| formula | space group | case | method | calculated lowest direct bandgap [eV] |
|---|---|---|---|---|
| YAl2N3 | C2/c, No. 15 | - | HSEsol | 3.163 |
| ordered AlTe0.5Se0.25S0.25 | P3m1, No. 156 | using the Ga4Te2SeS cell parameters | r2SCAN+D3(BJ) | 1.371 |
| orthorhombic Ca3NAs | - | - | HSE06@PBE | 1.910 |
| Ba2SO | P4/mmm, No. 123 | - | DFT (r2SCAN) | 1.965 |
| ordered Hf0.5Ti0.5O2 | P-42_1m, No. 113 | sheared by +6.75% between the [100] and [001] axes | DFT (PBE) | 2.440 |
| Bi4Sb2Te9 | C2/m, No. 12 | - | HSE06@PBE | 0.392 |
| Li2CaSiO4 | P3121 | +2.4% uniaxial strain along [0001] | DFT (r2SCAN) | 5.595 |
| ordered Hf0.5Zr0.5NBr | - | 2D slab, +6% in-plane uniaxial strain perpendicular to the shortest lattice vector | DFT (PBEsol) | 2.077 |